Computed values

LC-ωPBE-D3(BJ)/SMD//B3LYP-D4 predicts that the cleavage of the Si–Si bond in the Si cluster model Si(SiH3)(OH)2-SiH3 by aqueous F⁻ (1 further explicit water, etchant at 1 mol/L, associative path) (remark: this method missed its lab check; the change with temperature is unreliable; with so few waters the barrier may be far off) has a log10 of the Eyring rate per bond in s⁻¹ (80 °C, 1 mol/L of etchant) of 9.1.

ωB97M-V/C-PCM//B3LYP-D4 gives the breaking of the Si-O bond in a cluster model of SiO2, SiF3-OSiH3, by aqueous H2O2 along a pathway that preserves the latter's O-O bond (3 further explicit waters, etchant at 1 mol/L, associative path) (remark: this method missed its lab check; the change with temperature is unreliable) a log10 of the Eyring rate per bond in s⁻¹ (80 °C, 1 mol/L of etchant) of 1.5.

ωB97M-V/SMD//B3LYP-D4 predicts that the reaction of H3PO4 with In(OH)2(H2O)–NHIn(OH)2(H2O) (model compound for InN) that cleaves the In–N linkage in aqueous solution (3 further explicit waters, etchant at 1 mol/L, a path on which the metal first binds the new group) (remark: this method missed its lab check; the change with temperature is unreliable; the metal has fewer neighbors than in many solids, so may react far more easily than its film; the metal may hold too few waters; ωB97M-V's barriers on metals are below measured ones; forms with a further bridge, which can be much lower, were left out) has a log10 of the Eyring rate per bond in s⁻¹ (80 °C, 1 mol/L of etchant) of 1.4 and a log10 of the Eyring rate per bond in s⁻¹ (160 °C, 1 mol/L of etchant) of 3.5.

PBE0-D3(BJ)/SMD//B3LYP-D4 gives the aqueous cleavage of the Si-N bond of Si(NH2)(OH)2-NHSiH3 (a cluster model of silicon nitride) by H3PO4 with H3O⁺ (3 further explicit waters, etchant at 1 mol/L, its parts already together, associative path) (remark: this method missed its lab check; the change with temperature is unreliable; probably overstates the barrier, as another protonated group would leave first; ωB97M-V's Si-N barriers are far below those from measured etch rates) a log10 of the Eyring rate per bond in s⁻¹ (80 °C, 1 mol/L of preassociated etchant) of 9.1 and a log10 of the Eyring rate per bond in s⁻¹ (160 °C, 1 mol/L of preassociated etchant) of 9.7.